Simulation summary

Task: estimate the HSE06 result for a Rh interstitial in alpha-Al2O3 (charge +2, spin 1/2, about Ci symmetry, nucleus: O with 4 Al at 1.85 to 1.98 Å, 4.67 Å from the atom with the most spin, mean of 2 alike).
Answer: principal ¹⁷O hyperfine value (smallest in size) -2.79 MHz, principal ¹⁷O hyperfine value (middle in size) -2.83 MHz, principal ¹⁷O hyperfine value (largest in size) -4.99 MHz and core-polarization part of the isotropic ¹⁷O hyperfine coupling 0.43 MHz

Q: What does HSE06 give for the Ti-Y pair (Ti_{Hf}–Y_{Hf}) in monoclinic HfO2 (charge 0, spin 1/2, about C1 symmetry, nucleus: O with 3 Hf at 2.16 to 2.19 Å and 1 O at 2.26 Å, with the most spin) (remark: a lower, rearranged state exists)?
A: The principal ¹⁷O hyperfine value (smallest in size) is 47.4 MHz, the principal ¹⁷O hyperfine value (middle in size) is 48.2 MHz, the principal ¹⁷O hyperfine value (largest in size) is -267 MHz and the core-polarization part of the isotropic ¹⁷O hyperfine coupling is 90.1 MHz.